Simulation summary

K3AgPu2Se6 [C2/m, monoclinic] was studied in r²SCAN+rVV10, where its 3p orbital population per K atom (occupied states) equals 6.0, its centroid of the occupied K 3p PDOS (E_VBM = 0) equals -13.43 eV, its 4d orbital population per Ag atom (occupied states) equals 9.9, its centroid of the occupied Ag 4d PDOS (E_VBM = 0) equals -2.83 eV, its 6d orbital population per Pu atom (occupied states) equals 2.4 and its 5f orbital population per Pu atom (occupied states) equals 5.1.
Within r²SCAN+U, LiNi2P3O10 [P21/m] is found to have a 11 component of the elastic stiffness tensor in Voigt notation of 181 GPa, a 12 component of the elastic stiffness tensor in Voigt notation of 81.1 GPa, a 13 component of the elastic stiffness tensor in Voigt notation of 83.7 GPa, a 22 component of the elastic stiffness tensor in Voigt notation of 180 GPa, a 23 component of the elastic stiffness tensor in Voigt notation of 60.0 GPa and a 33 component of the elastic stiffness tensor in Voigt notation of 293 GPa.